{"compound": "wurtzite GaN", "system": "iron dopant on a gallium site complexed with a magnesium dopant on a gallium site (FeGa–MgGa), charge -1, spin 5/2, about Cs symmetry, nucleus: Mg with 4 N at 2.03 to 2.05 Å, part of the defect, 3.16 Å from the atom with the most spin", "method": "r2SCAN on HSE06 geometries", "remark": "the sign means little, as η is near 1", "²⁵Mg quadrupolar coupling constant CQ [MHz]": -1.43}
{"compound": "(0001) face of wurtzite-structure ZnO after hydroxylation, carrying 5.6 OH bridges per nm²", "system": "surface O atom (bonded to H and Zn, and to Zn of the adsorbate; donating an H bond to O; 0.6 Å above the adsorbate-free surface's top heavy atom) beside intact adsorbed ZnEt2, adsorbed at a surface density of 0.92 × 10¹⁴ per cm²", "method": "HSE06 ΔSCF on r2SCAN+rVV10 geometries", "remark": "its lab check passed, but had no case like this; the slab has an unscreened polarization field; the slab's own field lowers the top's lines by roughly 0.2 eV against the substrate's; at best metastable, as a reacted form is lower; a bond of the surface opens", "BE(O 1s) relative to E_vac of the surface prior to adsorption (single-line experimental calibration) [eV]": 533.77, "oxygen 1s core-electron binding energy shift (ΔCEBE) from the same level in the substrate [eV]": 0.65}
{"compound": "O-site C with added H close to the a-HfO₂/a-In₂O₃ interface", "system": "depth in a-In₂O₃ = 2.3 Å, relative to interface 1", "method": "HISS", "remark": "one site in one model; includes a wider rearrangement of the stack; an unsure charge correction; the passivant doesn't stay bonded at the defect; its depth differs with its charge; not checked against measurements", "binding energy of H relative to a free H atom (positive if bound), Fermi level at the VBM of amorphous In₂O₃ [eV]": 5.51, "binding energy of H relative to a free H atom (positive if bound), Fermi level at midgap of amorphous In₂O₃ [eV]": 4.03, "energy released on binding a free H atom, with the Fermi level at the conduction-band minimum of amorphous In₂O₃ [eV]": 2.55}
{"compound": "adsorbate-free Si(100) with buckled Si-Si dimers in a p(2×2) arrangement", "system": "C atom (bonded to 3 H and C; one of 9 alike) of intact adsorbed Ta(NtBu)(NEt2)3, adsorbed at a surface density of 0.42 × 10¹⁴ per cm²", "method": "r2SCAN ΔSCF on r2SCAN+rVV10 geometries", "remark": "its lab check passed, but had no case like this; at best metastable, as a reacted form is lower", "BE(C 1s) relative to E_vac of the surface prior to adsorption (single-line experimental calibration) [eV]": 290.29}